Calculated properties

crystal & system & theory & remark & result \\
\hline
clean (100) surface of TiN & reaction C2H5O* → C2H4O + H* at a full inhibitor layer of ethanol (bound by EtOH → C2H5O* + ½ H2; 6.7 per nm²), 1.78 nm² cell & RPBE//r2SCAN+rVV10 & r2SCAN+rVV10 missed its lab check on layers' densities and losses; other bonds change too; the reference surface relaxed to a lower form & energy change of reaction, with the products still adsorbed 1.33 eV; energy of reaction to the separated products 1.15 eV; desorption energy of the gaseous by-product -0.18 eV \\
HfO$_2$ (amorphous, bare surface) & reaction [C4H9S]* + Hf(NMe2)4 → NMe2* + [C4H9S]Hf(NMe2)3 (Hf(NMe2)4 = tetrakis(dimethylamido)hafnium) at a full inhibitor layer of butanethiol (bound by BuSH → C4H9S* + H*; 0.8 per nm²), 1.19 nm² cell & ωB97M-V//r2SCAN+rVV10 & not checked against measurements; one patch of a glass that a learned potential made & reaction energy from the separated reactants to the separated products 0.18 eV \\
SiOCH model surface of methylated a-SiO$_2$ (2.8 Si-CH$_3$/nm², 1.4 OH/nm²) & reaction O-H* + Ni(dmap)2 → O-Ni(dmap)* + Hdmap (Ni(dmap)2 = bis(1-dimethylamino-2-propoxo)nickel) at a full inhibitor layer of (dimethylamino)trimethylsilane (bound by SiMe3(NMe2) + H* → SiC3H9* + C2H7N; 0.7 per nm²), 1.45 nm² cell & r2SCAN+rVV10 & not checked against measurements; one patch of a glass that a learned potential made; the slab may have a lower form & reaction energy to the adsorbed products, relative to the separated reactants -0.14 eV; reaction energy from the separated reactants to the separated products 0.87 eV \\
clean tungsten (110) surface & reaction [C4H9S]* + W(CO)6 → [C4H9S]W(CO)5* + CO at a full inhibitor layer of butanethiol (bound by BuSH → C4H9S* + ½ H2; 6.1 per nm²), 1.48 nm² cell & optB88-vdW//r2SCAN+rVV10 & not checked against measurements; other bonds change too & reaction energy from the separated reactants to the separated products 2.33 eV \\
clean copper (111) surface & reaction HfCl4 → HfCl3* + Cl* at a full inhibitor layer of phenylphosphonic acid (bound by PhPO3H2 → PC6H6O3* + ½ H2; 4.7 per nm²), less one molecule per cell,, 1.48 nm² cell & optB88-vdW//r2SCAN+rVV10 & not checked against measurements; the inhibitors move aside, over an unknown barrier & reaction energy to the adsorbed products, relative to the separated reactants -1.97 eV \\
(2×2)-O/Ru(0001) with 1/4 ML of O at hcp sites & reaction Hf(OtBu)4 → Hf(OtBu)3* + OtBu* (Hf(OtBu)4 = tetrakis(tert-butoxo)hafnium), 1.76 nm² cell & r2SCAN+rVV10 & not checked against measurements & ΔE, separated reactants → adsorbed products, annealed surface -3.07 eV \\
β-Si$_3$N$_4$(0001) slab with coverages of 6.0 nm⁻² for Si-H and 6.0 nm⁻² for NH & reaction N-H* + RuCp2 → N-Ru(C5H5)* + CpH (RuCp2 = bis(cyclopentadienyl)ruthenium), 1.50 nm² cell & optB88-vdW//r2SCAN+rVV10 & not checked against measurements; other bonds change too; the gaseous product is hardly bound there & reaction energy to the adsorbed products, relative to the separated reactants 2.03 eV \\
Mo(110), with half a layer of O in threefold hollows (2×1) & reaction Ru(EtCp)2 → C14H17Ru* + H* (by C-H scission, with the H going to the surface's O; Ru(EtCp)2 = bis(ethylcyclopentadienyl)ruthenium), 1.12 nm² cell & RPBE//r2SCAN+rVV10 & not checked against measurements & reaction energy to the adsorbed products, relative to the separated reactants 1.23 eV \\